Simulation summary

Calculations on K₃YLu₂Te₆ (C2/m, No. 12) with WC (remark: doubtful: it includes the strain energy of another functional's geometry) yield an alloy formation enthalpy from the R3̄m parent compounds KLuTe₂ and KYTe₂ of 0.441 meV atom⁻¹.